Computed values

r2SCAN on r2SCAN+rVV10 geometries predicts that a surface Si atom (bonded to 3 N, and to F of the adsorbate; 0.2 Å below the adsorbate-free surface's top heavy atom; Si-N 1.72 to 1.75 Å, Si-adsorbate F 1.58 Å) beside reacted octafluorocyclobutane (split into C4F5 (on N and Si) and 3 × F (on Si)) on bare β-Si3N4(0001) (coverage 0.67 per nm²) (remark: the surface is metastable, as it has a lower form; other products may be lower) has an atoms-in-molecules (AIM) charge on Si in the ground state of 3.12 e and a Bader charge on core-ionised Si, counting the hole's positive charge of 3.15 e.